Simulation summary

Crystal, Symmetry, Case, Method, Result, expt.
karrooite (MgTi2O5), Cmcm, -, r²SCAN, formation energy -3.27 eV per atom, "formation enthalpy -2509.3 kJ/mol (298 K, solution calorimetry)"
kesterite-type copper zinc tin selenide, -, "Cu_Zn center, Δμ at the growth limit of lowest defect ΔH_f", r²SCAN with HSE06 band edges, formation energy with Fermi level in mid gap 0.22 eV, -
lanthanum nickel dicarbide (LaNiC2), "Amm2, no. 38", "(100) slab, top layer a half-occupied layer of La, then NiC2", r²SCAN, outer atoms move out from slab middle (La) -0.33 Å, -
(110) HgCu2SiSeS3 surface, "Cm, no. 8", "top layer a half-occupied layer of Hg, then Se, from the bulk band edges", r²SCAN, electron affinity 4.33 eV, -